First-principles data

According to r²SCAN+U, Sr2FeTiO6 (strontium iron titanium oxide) [P4/mmm] has a largest atomic moment of 3.53 μB, a magnetisation of 0.00 T, a size of the spin polarisation at Fermi level of 0.0 % and a lead of parallel spins over the best other order of -8 meV per magnetic atom.

According to HSE06, Rb2Te3 (rubidium telluride) [Cmc21] has a calculated least direct gap of 1.26 eV.

Measurements on Pd2ZrIn (Fm-3m) find a band gap of 0 eV (Heusler, a metal, no gap). According to r²SCAN, Pd2ZrIn [Fm-3m] has a calculated band gap of 0.00 eV.

According to r²SCAN, NH4NiBr3 [I4/mcm] has a magnetic moment of 0.00 μB/atom.